DFT results

When BaNiSn (P21/c, no. 14) is calculated with r2SCAN, the interband ε2 (3 eV) is 8.6 and the interband ε2 (5 eV) is 5.9.
We ran r2SCAN+U on CuMnWO6 (P42nm) and found that its electrons per atom (filled shells, O 2p) is 4.9 and its band centre from the valence band top (filled shells, O 2p) is -3.56 eV.
We ran r2SCAN+rVV10 on Sr2Sn(Se4)(OH)6·6H2O (P-1) and found that its mean Bader basin volume (Sr) is 16.5 Å³, its mean Bader basin volume (Sn) is 9.9 Å³, its mean Bader basin volume (O) is 16.4 Å³, its mean Bader basin volume (H) is 2.3 Å³ and its mean Bader basin volume (Se) is 31.7 Å³.
We ran r2SCAN+U on Cs3MnO3 (P-1) and found that its elastic constant (C45) is -0.6 GPa, its elastic constant (C46) is 0.7 GPa and its elastic constant (C56) is -7.4 GPa.
We ran r2SCAN+rVV10 on C20H34N4O4S2 (P-1, no. 2) and found that its energy above hull is 118 meV/atom, its cohesive energy is 4.49 eV/atom and its density is 1.36 g/cm³.
We ran r2SCAN on stannite-type copper iron tin selenide and found that its mean electron mass is 0.71 electron masses.
When Fe2Pt3Cu2 (Cmmm, no. 65) is calculated with r2SCAN, the permittivity at 633 nm (ε1) is -5.6 and the permittivity at 633 nm (ε2) is 24.
When YPdGe2 (Immm, no. 71) is calculated with r2SCAN, the colour CIELAB (L*) is 77, the colour CIELAB (a*) is 2, the colour CIELAB (b*) is 2 and the colour CIELAB (C*) is 3.